Simulation summary

DFT-PBEsol predicts that PbTlI2Br (P21/m, No. 11) has a total-energy difference E − E_Pmmm of -35.21 meV atom⁻¹ and a reciprocal of the direction-averaged inverse hole effective mass of 0.338 m₀.
GLLB-SC predicts that NbHfNO3 (P21, No. 4) (under biaxial strain of -1.5% in the (001) plane) has a calculated band-gap energy of 4.42 eV.